* bixbyite In2O3 (space group Ia-3, #206), defect pair of a W dopant on an In site and an In-site vacancy (W_In–V_In), charge +1, spin 1/2, on the In site with 6 O at a mean 2.18 Å and the In site with 6 O at a mean 2.19 Å, about C1 symmetry, nucleus: In with 6 O at 2.13 to 2.22 Å, 4.15 Å from the atom with the most spin: PBEsol on HSE06 geometries (remark: this charge is never the stable one; the isotropic part lacks core polarization) isotropic ¹¹⁵In hyperfine coupling a -28.3 MHz, axial ¹¹⁵In hyperfine coupling b (A∥ = a + 2b) 1.25 MHz